Computed values

SrScHf2N4 (C2/m, no. 12), (31-1) surface by r2SCAN -> E_vac − EF 1.6 eV
ThAuH (Cmcm), (101) surface by r2SCAN -> E_vac − EF 3.5 eV
Cr2V4N7 (P-6m2, no. 187), (0001) surface by r2SCAN -> E_vac − EF 7.1 eV
Fe8Ga (C2/m, no. 12), (31-1) surface by r2SCAN -> E_vac − EF 3.9 eV